r²SCAN run on non-crystalline InGaZnO4, O atom (bonded to 3 Ga; 2.84 Å from the defect) at an O vacancy holding one H (charge -1; as H on metal; the missing O was bonded to 2 Ga and 1 Zn; nearest metals Ga at 1.9 Å, Zn at 2.5 Å, Ga at 2.9 Å, Ga at 3.1 Å and In at 3.6 Å) (remark: not checked against measurements; a learned potential made the glass; metals trap two of the electrons, and in HSE06 such forms are almost never as stable as charge +1; includes a lasting rearrangement of the glass; without the cell's charged background, about 0.2 eV higher per unit of positive charge; with the core hole its sign may differ) finished: initial-state O 1s binding-energy shift (relative to its element's mean in the defect-free film) = 0.11 eV, initial-state O 1s binding-energy shift (relative to the same atom without the defect) = -0.02 eV